Calculated properties

crystal, symmetry, functional, result
neptunium molybdenum oxide NpMo₂O₆, #136, r2SCAN+U, Mo–O nearest-neighbor distance 2.09 Å; Np–O nearest-neighbor distance 2.12 Å
thallium nickel selenide TlNi₂Se₂, #139, r²SCAN, Ni–Se nearest-neighbor distance 2.38 Å; Tl–Se nearest-neighbor distance 3.41 Å
calcium cerium nitride CaCeN₂, #141, r²SCAN, Ce–N nearest-neighbor distance 2.33 Å; Ca–N nearest-neighbor distance 2.49 Å
cesium titanium chloride Cs₃TiCl₇, #127, r2SCAN+rVV10, Ti–Cl nearest-neighbor distance 2.34 Å; Cs–Cl nearest-neighbor distance 3.43 Å
lanthanum iron palladium nitride La₂FePdN, #123, r²SCAN, Fe–N nearest-neighbor distance 1.83 Å; La–N nearest-neighbor distance 2.63 Å; La–Pd nearest-neighbor distance 3.21 Å
potassium copper neptunium chloride KCuNpCl₆, #163, r2SCAN+U+rVV10, Cu–Cl nearest-neighbor distance 2.54 Å; Np–Cl nearest-neighbor distance 2.62 Å; K–Cl nearest-neighbor distance 3.07 Å
barium molybdenum hydride BaMo₂H₈, #8, r²SCAN, Mo–H nearest-neighbor distance 1.76 Å; minimum H–H interatomic distance 1.80 Å; Ba–H nearest-neighbor distance 2.68 Å
MgMn4Cr2O12, C2, r2SCAN+U+rVV10, Mn–O nearest-neighbor distance 1.87 Å; Cr–O nearest-neighbor distance 1.93 Å; Mg–O nearest-neighbor distance 2.15 Å
Fe₂NiRh intermetallic, #139, r²SCAN, Fe–Ni nearest-neighbor distance 2.56 Å; Fe–Rh nearest-neighbor distance 2.56 Å
Tm₂Pd₂Pb intermetallic, #127, r²SCAN, minimum Pd–Pd interatomic distance 2.77 Å; Tm–Pd nearest-neighbor distance 2.85 Å; Pd–Pb nearest-neighbor distance 3.07 Å
Sr₂Rh₅Cu₅ intermetallic, #47, r²SCAN, minimum Cu–Cu interatomic distance 2.54 Å; Rh–Cu nearest-neighbor distance 2.54 Å; Sr–Cu nearest-neighbor distance 3.03 Å
lithium strontium platinum oxide LiSr₂PtO₆, #14, r²SCAN, Pt–O nearest-neighbor distance 1.91 Å; Li–O nearest-neighbor distance 2.05 Å; Sr–O nearest-neighbor distance 2.55 Å
AuSb₂O₆, #14, r²SCAN, Sb–O nearest-neighbor distance 1.95 Å; Au–O nearest-neighbor distance 2.12 Å
V3FeRu2, Cmmm, r²SCAN, V–Fe nearest-neighbor distance 2.52 Å; V–Ru nearest-neighbor distance 2.55 Å
potassium sodium iridium oxide KNa₂IrO₄, #82, r²SCAN, Ir–O nearest-neighbor distance 1.85 Å; Na–O nearest-neighbor distance 2.31 Å; K–O nearest-neighbor distance 2.68 Å
CaAgAl intermetallic, #189, r²SCAN, Ag–Al nearest-neighbor distance 2.74 Å; Ca–Ag nearest-neighbor distance 3.02 Å